With DFT-r2SCAN, we obtain for monoclinic TiPaKO5 in C2/c a mean atoms-in-molecules (AIM) charge on K of 0.86 e, a mean atoms-in-molecules (AIM) charge on Pa of 3.02 e, a mean atoms-in-molecules (AIM) charge on Ti of 2.24 e and a mean atoms-in-molecules (AIM) charge on O of -1.23 e. With r²SCAN+U+rVV10, we obtain for triclinic PuCu2O6 in P-1 a net magnetic moment μ of 0.0 μB per atom. With r²SCAN+U, we obtain for MgNi4O5(O2)2 in P2/c a ΔE_hull of 225 meV atom⁻¹ and a density ρ of 3.78 g/cc. With DFT-r2SCAN, we obtain for monoclinic Y6SbP3S2 in C2/m an average interband dielectric loss factor ε″ over the 800–2500 nm band of 2.3. With DFT-r2SCAN, we obtain for monoclinic GaAgCa2N in P2_1/m an interband ε2 at 3 eV of 5.4 and an interband ε2 at 5 eV of 4.8. Calculations on monoclinic Al3Zn3Sc2 in Pm with DFT-r2SCAN yield a spectral extent of optical hyperbolicity of 0.00 eV and an average interband dielectric loss factor ε″ over the 800–2500 nm band of 36. Calculations on orthorhombic Ga4CuY in Cmcm with DFT-r2SCAN yield a DOS at EF of 0.31 per eV per atom. Calculations on tetragonal MgY3 in P4/mmm with DFT-r2SCAN yield a volume per atom of 31 Å^3/atom. With DFT-r2SCAN, we obtain for trigonal SnGaAsO6 in P-31c a me* (∥ ab) of 0.24 m₀ and an effective mass of electrons along the crystallographic c axis of 0.23 m₀. With r²SCAN+rVV10, we obtain for rhombohedral GaYTl2Br6 in R3 a per-atom electron population of the occupied Tl(6s) states of 2.0, a centre of gravity of the occupied Tl 6s states with respect to the top of the valence band of -3.98 eV, a per-atom electron population of the occupied Tl(6p) states of 0.7, a per-atom electron population of the occupied Y(4d) states of 1.7, a per-atom electron population of the occupied Ga(4s) states of 1.9 and a centre of gravity of the occupied Ga 4s states with respect to the top of the valence band of -2.85 eV. Calculations on YMgPt4Ga2 in R-3m with DFT-r2SCAN yield a DOS at EF of 0.42 per eV per atom. Calculations on triclinic C11H12Br2N2Pd in P-1 with r²SCAN+rVV10 yield an electron effective mass at 5° from the a axis of 3.1 m₀ and an electron effective mass at 6° from the b axis of 31 m₀. With DFT-r2SCAN, we obtain for orthorhombic HfTe in Pnma a free-carrier plasma energy without interband screening of 2.13 eV, a smallest eigenvalue of the unscreened plasma frequency tensor of 1.86 eV, a ħω of the lowest plasmon of 18.64 eV, an absorptance averaged over the solar spectrum in the opaque limit of 54 %, a fraction of daylight transmitted by a 10-nm-thick film of 30 % and a spectral extent of optical hyperbolicity of 0.00 eV. Calculations on tetragonal Cs2TeCl4F2 in I4/mmm with r²SCAN+rVV10 yield an EFG Vzz (Cl) of 14.0 ×10²¹ V/m², a chlorine electric field gradient (EFG) asymmetry parameter of 0.09, an unsigned quadrupole coupling constant (QCC) of Cl of 27.7 MHz, a highest ν_NQR(Cl) of 13.9 MHz, an EFG Vzz (F) of 9.51 ×10²¹ V/m² and a fluorine electric field gradient (EFG) asymmetry parameter of 0.00. Calculations on monoclinic TiYSi2O7 in C2 with r²SCAN+U yield a minimum Si–O interatomic distance of 1.62 angstrom, a minimum Ti–O interatomic distance of 2.01 angstrom and a minimum Y–O interatomic distance of 2.21 angstrom. Calculations on ScMo in P4/nmm with DFT-r2SCAN yield a DOS at EF of 0.68 per eV per atom. Calculations on RbLiMgO2 in C2/m with DFT-r2SCAN yield a mean atoms-in-molecules (AIM) charge on Rb of 0.79 e, a mean atoms-in-molecules (AIM) charge on Li of 0.87 e, a mean atoms-in-molecules (AIM) charge on Mg of 1.71 e and a mean atoms-in-molecules (AIM) charge on O of -1.69 e. With DFT-r2SCAN, we obtain for orthorhombic In2Pt3Pd3 in Pmmm a colour parameter L* of 84, a CIELAB a* (+ red, − green) of 0.00, a CIE 1976 b* coordinate of 4 and a CIELAB chroma C* of 4. With DFT-r2SCAN, we obtain for rhombohedral Pd2CaSb in R-3m a colour parameter L* of 75, a CIELAB a* (+ red, − green) of 1, a CIE 1976 b* coordinate of 23 and a CIELAB chroma C* of 23. Calculations on monoclinic Au2Cs3Br11 in P2_1/c with r²SCAN with spin–orbit coupling yield a bandgap (r2SCAN, SOC included) of 1.36 eV. With DFT-r2SCAN, we obtain for tetragonal Zn2CdMg2S5 in I-4m2 a per-atom electron population of the occupied Cd(4d) states of 10, a centre of gravity of the occupied Cd 4d states with respect to the top of the valence band of -7.36 eV, a per-atom electron population of the occupied Zn(3d) states of 10, a centre of gravity of the occupied Zn 3d states with respect to the top of the valence band of -5.71 eV, a per-atom electron population of the occupied S(3p) states of 5.3 and a centre of gravity of the occupied S 3p states with respect to the top of the valence band of -1.92 eV. Calculations on monoclinic Mn5NiCl12 in C2/m with r²SCAN+U+rVV10 yield a Curie–Weiss temperature of -0.69 K. Calculations on monoclinic CrAgBaSe3 in P2_1/m with DFT-r2SCAN yield a volume per atom of 24 Å^3/atom. Calculations on C7H8N2O4 in P-1 with r²SCAN+rVV10 yield an electron effective mass m* of 2.50 m₀. With DFT-r2SCAN, we obtain for trigonal Ir2Fe in P-3m1 a per-atom electron population of the occupied Fe(3d) states of 6.6, a DOS-weighted average of E − EF over occupied Fe 3d states of -3.20 eV, a per-atom electron population of the occupied Ir(5d) states of 7.9 and a DOS-weighted average of E − EF over occupied Ir 5d states of -3.62 eV. Calculations on monoclinic lanthanum scandium borate in C2/c with DFT-r2SCAN yield an EFG Vzz (La) of -6.59 ×10²¹ V/m², a lanthanum electric field gradient (EFG) asymmetry parameter of 0.51, an unsigned quadrupole coupling constant (QCC) of La of 32.8 MHz and a highest ν_NQR(La) of 6.84 MHz. With DFT-r2SCAN, we obtain for TaV6W5 in Immm a Ta 5d partial density of states at the Fermi level per eV per Ta atom of 1.00, a V 3d partial density of states at the Fermi level per eV per V atom of 1.01 and a W 5d partial density of states at the Fermi level per eV per W atom of 0.60. With GW (G0W0 from r²SCAN), we obtain for hexagonal GST-124 a theoretical VBM–CBM gap of 0.5 eV. With r²SCAN+rVV10, we obtain for C14H18Cl2N2 in C2 a mean atoms-in-molecules (AIM) charge on C of 0.02 e, a mean atoms-in-molecules (AIM) charge on H of 0.20 e, a mean atoms-in-molecules (AIM) charge on N of -1.19 e and a mean atoms-in-molecules (AIM) charge on Cl of -0.76 e. With r²SCAN+U+rVV10, we obtain for TlIn2TiI6 in P1 a formation energy of -0.7 eV atom⁻¹. Calculations on In3GaTe4 in I-42m with r²SCAN+rVV10 yield a 400–700 nm absorption cross section per volume of a sphere in water in the small-particle limit of 6.0 μm²/μm³ and a 700–1350 nm absorption cross section per volume of a sphere in water in the small-particle limit of 0.99 μm²/μm³. Calculations on tetragonal GaCoFe4 in P4/mmm with DFT-r2SCAN yield a minimum Fe–Co interatomic distance of 2.49 angstrom, a Fe–Fe nearest-neighbor distance of 2.49 angstrom and a minimum Fe–Ga interatomic distance of 2.51 angstrom.